Formula	Space group	Theory	Remark	Mean distance from Mn to its 5 nearest neighbours [Å]
Mn2Ti3O8	C2/m	DFT-r2SCAN	not the ground state	2.191